{"compound": "amorphous InGaZnO4 (cooled at 3 K/ps)", "system": "In atom (with a share of the trapped electrons; neighbours O at 2.12, 2.22, 2.27 and 2.28 Å; nearest metal In at 2.82 Å; 4.11 Å from the defect) at interstitial H (charge -1; as a hydroxyl; nearest metals In at 2.3 Å, Ga at 2.5 Å, In at 2.5 Å, Ga at 2.8 Å and Zn at 3.0 Å)", "method": "LAK on r²SCAN geometries", "remark": "such values missed their lab check, which had only other elements; a learned potential made the glass; metals trap two of the electrons, and in HSE06 such forms are almost never as stable as charge +1", "¹¹⁵In nuclear quadrupole coupling constant (C_Q) [MHz]": -380, "electric-field-gradient (EFG) asymmetry η": 0.27}